Simulation summary

| crystal | symmetry | case | method | remark | result | lab value |
|---|---|---|---|---|---|---|
| NbNi3 | - | thin (001)-oriented layer, thickness ~14 Å, Sb replacing the outermost Nb atoms | DFT-HSE06 | - | work function 4.57 eV | - |
| triclinic Ba2IrBiO6 | No. 2 | - | HSEsol | doubtful | net moment 0.20 μB per atom | - |
| La8As3P3N | R-3m | S substituting for P, 1 in 6 | r²SCAN+D3(BJ)-ATM | - | substitution energy -1.54 eV | - |
| orthorhombic Cs2Li3GaO4 | No. 72 | - | DFT-HSE06 | - | calculated widest gap near the Fermi level 5.519 eV; calculated gap between filled and empty levels 5.519 eV | - |
| tetragonal Hf2ZrCo3 | No. 123 | (110) slab, 6.6 Å slab | DFT-HSE06 | doubtful: it includes the strain energy of another functional's geometry | surface energy 2.30 J/m² | - |
| tetragonal HfZr12Zn3 | No. 123 | - | DFT-r2SCAN | - | density of states within about 0.4 eV of the Fermi level 0.975 states/eV per atom | - |
| tetragonal KScTe4 | No. 125 | - | DFT-HSE06 | - | shear modulus (Hill average) 18.38 GPa; Young's modulus (Hill average) 46.09 GPa; elastic constant C11 70.71 GPa; elastic constant C12 49.13 GPa; elastic constant C13 8.88 GPa; elastic constant C33 38.24 GPa | - |
| InI2 | Pnna | (001) surface, 16.6 Å film | DFT-HSE06 | - | electron affinity 3.80 eV | - |
| anti-PbCl2-type Rb2Te | - | - | PET-OMat-S (machine-learned potential) | - | energy of formation -1.00 eV per atom | - |
| tetragonal TiTa2Nb5 | No. 139 | neutral Nb monovacancy (next to 8 Nb), 32-atom cell, chemical potentials of the pure elements | PET-MAD-S 1.6 (machine-learned potential) | - | defect formation energy 2.76 eV | - |
| monoclinic CdZn3S2Se2 | No. 8 | (010) slab, 7.9 Å slab | SOGGA | - | ionization potential 5.80 eV | - |
| orthorhombic Ba2Au3Si | No. 25 | Ag at the Au position (next to 2 Si), substituted fraction x = 1/12 | DFT-PBEsol | - | density of states within about 0.4 eV of the Fermi level 0.562 states/eV per atom | - |
| tetragonal Zr4Zn3Al | No. 123 | neutral B interstitial defect, 32-atom cell, chemical potentials of the pure elements | DFT-HSE06 | doubtful: it includes the strain energy of another functional's geometry | defect formation energy -0.06 eV | - |
| tetragonal Sc2ZnAl2 | No. 127 | - | DFT-PBEsol | - | density of states within about 0.4 eV of the Fermi level 0.536 states/eV per atom | - |
| rhombohedral SrMg2Cu2Sn2 | No. 166 | (10-11) slab, 11.5 Å slab | r²SCAN+rVV10 | doubtful: it includes the strain energy of another functional's geometry | surface energy 1.33 J/m² | - |
| tetragonal Na2MgSnSe4 | No. 82 | (100) slab, 6.9 Å slab | HISS | - | electron affinity 3.57 eV | - |
| Sr4MoVO8 | Cmmm | neutral Sr vacancy (site 1 of 2), 28-atom cell, from the pure elements | DFT-r2SCAN | - | defect formation energy 4.32 eV | - |
| Mg2Pd6B | Fm-3m | - | LAK | - | density of states within about 0.4 eV of the Fermi level 0.335 states/eV per atom | - |
| triclinic SrCaZn2As3 | No. 2 | - | DFT-r2SCAN | - | lattice constant a 4.252 Å; lattice constant b 8.219 Å; lattice constant c 9.710 Å | - |
| rhombohedral Cd6HgTe7 | No. 160 | neutral Te monovacancy (site 3 of 7), supercell size: 42 atoms | DFT-HSE06 | - | mean outward shift of the defect site's first shell of neighbours -0.374 Å; largest shift of a host atom 0.799 Å | - |
| triclinic W2TiMoTe8 | No. 1 | neutral Te monovacancy (site 3 of 4), supercell size: 24 atoms | DFT-r2SCAN | - | density of states within about 0.4 eV of the Fermi level 0.479 states/eV per atom | - |
| ScHf5C6 | - | thin (010)-oriented layer, parent-cubic {110} orientation, thickness of about 10 Å, with replacement of the outermost hafnium by titanium | DFT-r2SCAN | - | work function 4.22 eV | - |
| rhombohedral Sb2Te3 | R-3m | Lu substituting for Sb, 1 in 14 | rVV10 | - | substitution energy -2.66 eV | - |
| tetragonal Zr2Pd9Ag | No. 123 | - | GAM | - | density of states within about 0.4 eV of the Fermi level 0.534 states/eV per atom | - |
| TiSiO4 | - | thin (010)-oriented layer, ≈9-Å-thick layer with the outermost O substituted by S, indices in the ordered crystal's lattice basis | HISS | - | calculated band gap 1.93 eV | - |
| rhombohedral La6BiO12 | No. 148 | Cl at the O position (next to 1 Bi), substituted fraction x = 1/24 | DFT-r2SCAN | - | substitution energy -0.52 eV | - |
| tetragonal SrCaNb2O6 | No. 121 | (100) slab, 8.4 Å slab | DFT-PBEsol | - | density of states within about 0.2 eV of the Fermi level 0.412 states/eV per atom | - |
| tetragonal AuSn3Sb2 | No. 139 | In at the Sn position (next to 4 Au and 2 Sb), substituted fraction x = 1/15 | optB88-vdW | - | density of states within about 0.4 eV of the Fermi level 0.476 states/eV per atom | - |
| 2H-TaSe2 | P63/mmc | As substituting for Ta, 1 in 8 | SCAN+rVV10 | doubtful: it includes the strain energy of another functional's geometry | substitution energy 3.25 eV | - |
| orthorhombic Pb4SnTe5 | No. 71 | (100) slab, 6.8 Å slab | HSE03 | doubtful: the gap is so narrow that the bands may be crossed or inverted | calculated smallest direct gap 0.099 eV | Pb0.8Sn0.2Te (alloy, Fm-3m): band gap 0.21 eV (300 K, p-type, electrolyte contact, near-surface region, capacitance-voltage extrapolation) |
| Co2PtNi4 | Imm2 | (100) surface, 3.8 Å film | WC | - | net moment 1.05 μB per atom | - |
| trigonal Cu3AlGa2Te6 | No. 157 | - | SCAN | doubtful: it includes the strain energy of another functional's geometry | energy of mixing from CuGaTe2 and CuAlTe2 in the P3m1 structure -0.607 meV/atom | - |